Crystal & Symmetry & System & Method & Remark & Result \\
\hline
Fe$_2$Ni$_5$Pd$_5$ & Pmmm & Pmmm-ordered, unlike-pair fraction 33% & GGA-PBEsol & - & average DOS within approximately ±0.4 eV of the Fermi level 1.037 states/eV per atom; spin polarization around the Fermi energy -48.78 %; highest spin magnetic moment among all atomic sites 3.208 μB; energy per atom referenced to the Pmmm-ordered phase with 67% unlike pairs 3.847 meV/atom \\
ZrAgGa & P$\bar{6}$2m & - & PET-MAD-S 1.6 (machine-learned potential) & - & V/N 18.5 Å³ per atom \\
Hf2NbMo3 & R-3m & - & PBEsol+D3(BJ) & - & calculated bandgap 0.00 eV \\
In$_2$S & Fmm2 & - & r²SCAN & - & V/N 26.4 Å³ per atom \\
Pb4Cd2O4BrCl3 & P1 & -1.5% biaxial strain in the (010) plane & LDA & - & conduction-band effective mass 0.44 m_0 \\
Ta$_2$V$_2$C$_3$ & R3m & - & PET-OMAD-S (machine-learned potential) & - & heat of formation -0.54 eV atom⁻¹ \\
LiZrCoPb & P42/mmc & - & r2SCAN+rVV10 & - & V/N 16.4 Å³ per atom \\
BaAgAsS$_4$ & I$\bar{4}$ & - & r²SCAN & doubtful & hole effective mass m$_h$* harmonically averaged over directions 1.702 m_0 \\
Dy$_2$CuGa & P4/mmm & uniaxially strained by -2.25% along [001] & HISS & not the ground state & calculated bandgap 0.00 eV \\
In$_7$As$_3$Sb$_4$ & R3 & - & HSE & - & calculated minimum direct band gap 0.250 eV \\
NaCrSe$_2$ & P$\bar{3}$m1 & - & r²SCAN & - & hole effective mass m$_h$* harmonically averaged over directions 0.666 m_0; G$_{Hill}$ 34.14 GPa; aggregate Young's modulus Y (VRH) 84.43 GPa; C$_{11}$ 114.5 GPa; C$_{12}$ 33.33 GPa; C$_{13}$ 25.25 GPa \\
HfPd$_2$In & P4/mmm & - & GGA-PBEsol & without LO-TO splitting & highest phonon wavenumber at q = 0 (without LO–TO splitting) 165 cm⁻¹ \\
HfMnIrRh & F$\bar{4}$3m & - & SOGGA11 & - & lowest zone-centre optic mode frequency (negative when imaginary) 134.5 cm⁻¹ \\
GaSF & Amm2 & - & HSE06+D3 & - & calculated minimum direct band gap 3.882 eV \\
SnGeS3 & - & sheet & LDA & - & calculated minimum direct band gap 2.041 eV \\
Hg3Zn3S4Se2 & P3m1 & -0.75% uniaxial strain along [11-20] & HSE & - & calculated bandgap 0.71 eV \\